A Co atom (bonded to 5 C and Co) of intact adsorbed dicobalt hexacarbonyl tert-butylacetylene on Ir(111) surface with a 1/4 ML (2×2) oxygen overlayer in fcc hollow sites (coverage 0.98 per nm²) was studied in PBEsol ΔSCF on r2SCAN+rVV10 geometries (remark: not checked against measurements; at best metastable, as a reacted form is lower; less sure for a transition metal in a compound), where its core-level Co 2p3/2 binding-energy shift (relative to Co bonded to 5 C and Co in gaseous CCTBA, after adding the adsorbate-free surface's work function) equals -1.64 eV.
Within harmonic transition-state theory on RPBE//rev-vdW-DF2, cleavage of SiHCl3* into SiHCl2* and Cl* on CoSi(100) with Co/Si termination and 1.9 preadsorbed Cp per nm² (1.56 nm² cell) (remark: DFT didn't follow the whole path) is found to have a log10 of the backward rate constant in s⁻¹ (300 °C, per site at unit coverages) of 0.0.
Within r2SCAN+rVV10, a top Ga atom (originally bonded to 3 N and 2 Cl) carrying 2 dmae (the surface has 2 Cl fewer; dmae = 2-dimethylaminoethoxide) on GaN (0001) slab carrying 0.75 Cl per top Ga (1.05 nm² cell) (remark: a state may be metastable; crowded by its periodic images; the polar slab has an unscreened field) is found to have a Bader charge of the Ga atom of 1.76 e, a total Bader charge of the ligands of -1.25 e, an outward displacement of the Ga atom of 0.02 Å, a length of the Ga atom's shortest bond to the surface of 1.96 Å and a number of the Ga atom's remaining bonds to the surface of 3.
Within rev-vdW-DF2 with HSE06 band edges, lead incorporated on the aluminum sublattice in monoclinic ordered Ga0.125Al0.875N (Cm) (an ordered alloy, on the 2a site with 4 N neighbours at a mean 1.90 Å, with the pure elements as reservoirs) (remark: not checked against measurements) is found to have a formation energy with Fermi level in mid gap of 6.44 eV and a most stable charge with Fermi level in mid gap of 1 e.
polar orthorhombic (Pca21) HfO2 with La on 6.25% of the cation sites and compensating vacancies on 1.56% of the O sites ((001) film at -2% biaxial strain, one quasi-random Hf30La2O63 cell, uniform polarization reversal through the tetragonal structure) was studied in r2SCAN+rVV10 (remark: not checked against measurements; the tetragonal structure is distorted), where its switching barrier equals 80.8 meV per formula unit, its energy of the reversed state relative to the start, with the dopants left in place equals 54.3 meV per formula unit and its spontaneous polarization (half the charge switched along c) equals 52.8 μC/cm².
Within PBEsol ΔSCF on r2SCAN geometries, a missing fluorine atom complexed with sodium incorporated on the calcium sublattice in α-CaF2 (charge 0, atom: Na with 7 F at 2.28 to 2.40 Å, part of the defect) (remark: such values missed their lab check, which had only other elements) is found to have a core-level Na 1s binding-energy shift (relative to Na on Ca's site at charge -1) of 0.47 eV.
An In atom (bonded to 6 O; 3.58 Å from the defect) at interstitial H (charge -1; as a hydroxyl; nearest metals Ga at 2.4 Å, In at 2.6 Å, In at 2.7 Å, In at 2.8 Å and In at 2.9 Å) in amorphous In-Ga mixed oxide with a molar In-to-Ga ratio of 3:1 was studied in LAK on r2SCAN geometries (remark: such values missed their lab check, which had only other elements; a learned potential made the glass; metals trap two of the electrons, and in HSE06 such forms are almost never as stable as charge +1; includes a lasting rearrangement of the glass), where its quadrupole coupling C_Q of ¹¹⁵In equals 148 MHz.
Within PBEsol on HSE06 geometries, Mg on Si's site next to Sc on Si's site in 4H-SiC (P63mc) (4H polytype, charge -1, spin 1, on the hexagonal site of Si and the quasi-cubic site of Si, about C1 symmetry, nucleus: Si with 4 C at 1.80 to 1.89 Å, 1.8 Å from the atom with the most spin) (remark: the ground state is unsure) is found to have a net spin on the atom (in its Voronoi cell) of 0.010 electrons.
the reaction SiH3CH3* → SiH2CH3* + H* on Si-terminated IrSi(011) (axes b < a < c) precovered with 8.9 CH3 per nm² (1.57 nm² cell) was studied in r2SCAN+rVV10//rev-vdW-DF2 (remark: the same calculation in rev-vdW-DF2 missed its lab check on clean surfaces' barriers; the layer rearranges into a lower form than its reference; the layer has a lower arrangement that the search missed; counts from the reactant's rearranged layer; the top may be too high, as its layer is in a higher form than the reactant's), where its activation barrier from the adsorbed reactant equals 1.99 eV.
Within r2SCAN+rVV10, a shorted capacitor with a tetragonal PbTiO3 (001) ferroelectric layer (P4mm) on SrRuO3(001) with SrO termination and under Ag(001) (17 cation planes thick, ending in TiO2, cubic perovskite SrRuO3 and fcc Ag strained to fit the film, abrupt single-domain model, polarized away from the top interface) (remark: not checked against measurements; the top electrode is strained by up to 5.0%; carriers spilled into the film in r2SCAN+rVV10, so barriers and fields reflect a pinned band edge, not the interface) is found to have an out-of-plane zero-field polarization of the structure in the film's middle of 68.2 μC/cm².
Within LDA, Mg-substituted rocksalt SrO (2 Mg_Sr per 16-f.u. cell) (one quasi-random cell, stress-free, space group Cm, pseudocubic axes a ≤ b ≤ c, single domain at 0 K and fixed strain) (remark: the same calculation in r2SCAN+rVV10 missed its lab check) is found to have a lowest principal static permittivity of 19.4, a middle principal static permittivity of 20.3 and a highest principal static permittivity of 39.1.
Within r2SCAN on HSE06 geometries, In on Sn's site next to Nb on Sn's site in rutile SnO2 (P42/mnm) (charge +1, spin 1/2, about Cs symmetry, nucleus: Sn with 6 O at 2.05 to 2.08 Å, 4.77 Å from the atom with the most spin, mean of 2 alike) (remark: the isotropic part lacks core polarization) is found to have an isotropic ¹¹⁹Sn hyperfine coupling a of 28.7 MHz and an axial ¹¹⁹Sn hyperfine coupling b (A∥ = a + 2b) of -0.41 MHz.